Computed values

Sc$_{3}$LaAs$_{4}$Se$_{4}$ (Pm, No. 6), lattice parameters set to LaSc$_{3}$As$_{4}$Te$_{4}$ values / M08-SO / computed band gap: 2.55 eV
SrHSeBr (Cmc2$_{1}$, No. 36), lattice parameters set to BaHSeBr values / r2SCANh / computed band gap: 4.09 eV
AuSbTe (C2/c) / GW (G0W0@HSE06) / computed band gap: 0.82 eV
C3H6N10O3 (P1), at 6 GPa / r2SCAN+D3(BJ) / computed band gap: 1.20 eV
Li$_{2}$TeI$_{6}$ (R$\bar{3}$, No. 148) / LDA (VWN) / computed band gap: 2.05 eV
Cr$_{2}$Sc$_{2}$CSi$_{2}$ (C2/m, No. 12), +1% axial strain in the [001] direction / r2SCAN meta-GGA / computed band gap: 0.00 eV
Al$_{2}$GaNi$_{4}$Y (R$\bar{3}$m, No. 166) / HSE06 hybrid DFT / computed band gap: 0.00 eV
orthorhombic CsMg3ZnPAs2 (#25), -1.5% isotropic strain within the (010) plane / DFT-LDA / computed band gap: 0.84 eV
Sn$_{3}$Cu$_{2}$Au (P6$_{3}$/mmc, No. 194) / HSE06 hybrid DFT / computed band gap: 0.00 eV
ZrAg$_{2}$Rb$_{2}$Se$_{4}$ (C222, No. 21) / HSE06 hybrid DFT / computed band gap: 2.51 eV
PdRhV$_{6}$ (Pm$\bar{3}$, No. 200) / HSE06 hybrid DFT / computed band gap: 0.00 eV
Sn3S2Te4 (P3m1), +4.5% uniaxial strain along [11-20] / DFT-LDA / computed band gap: 0.00 eV
RuPtCu2Al2 (Fmm2), on the lattice of RuCoCu2Al2 / r2SCAN+rVV10 / computed band gap: 0.00 eV
PtZr$_{3}$S$_{2}$Se$_{6}$ (P2/m, No. 10) / HSE06+D3 / computed band gap: 0.75 eV
Al$_{4}$PtRh$_{3}$ (Pmmm, No. 47) / DFT-LDA / computed band gap: 0.00 eV
CaLaFe4Pb4 (P4/mmm) / PBEsol+SOC / computed band gap: 0.00 eV